Sr2HgO2Cl2 (space group C2/m), -0.5% biaxial strain in the (001) plane; DFT (PBEsol); wavenumber of the lowest-lying optical phonon at the Brillouin zone centre (negative if imaginary): 33.77 cm⁻¹; mean high-frequency relative permittivity: 3.635; long-wavelength refractive index n_∞ averaged over polarisation directions: 1.907
NiCuAg3 (space group Cm, No. 8), pressurized to 16 GPa; HSE06 hybrid DFT; wavenumber of the lowest-lying optical phonon at the Brillouin zone centre (negative if imaginary): 124.7 cm⁻¹
Ca3AlO (space group Pm-3m), +1% uniaxial strain along [110]; MACE-MPA-0 (machine-learned potential); wavenumber of the lowest-lying optical phonon at the Brillouin zone centre (negative if imaginary): 124.0 cm⁻¹
PbCd2ZnSe4 (space group Pm, No. 6), +2.4% isotropic strain within the (001) plane; r2SCAN meta-GGA; wavenumber of the lowest-lying optical phonon at the Brillouin zone centre (negative if imaginary): 23.24 cm⁻¹
Cd4SSe2Te (space group R3m, No. 160); Stillinger-Weber (force field); wavenumber of the lowest-lying optical phonon at the Brillouin zone centre (negative if imaginary): 44.75 cm⁻¹
KHO (space group Cmc21); DFT (PBEsol); wavenumber of the lowest-lying optical phonon at the Brillouin zone centre (negative if imaginary): 79.39 cm⁻¹; mean high-frequency relative permittivity: 2.574; long-wavelength refractive index n_∞ averaged over polarisation directions: 1.605; vs expt.: KHO (P21/m): refractive index = 1.486 (at 589 nm, least principal value)
KLi2P (space group R3m); DFT (PBEsol); wavenumber of the lowest-lying optical phonon at the Brillouin zone centre (negative if imaginary): 68.99 cm⁻¹; lattice thermal conductivity at 300 K, averaged over x, y and z: 3.266 W/(m K); phonon thermal conductivity κ_ph in the plane normal to c at 300 K: 3.602 W/(m K); phonon thermal conductivity along the c-axis at 300 K: 2.594 W/(m K); average κ_L at 300 K (isotopically pure): 3.317 W/(m K)
L21 GdPd2In, +1% isotropic strain within the (001) plane; r2SCAN meta-GGA; wavenumber of the lowest-lying optical phonon at the Brillouin zone centre (negative if imaginary): 66.37 cm⁻¹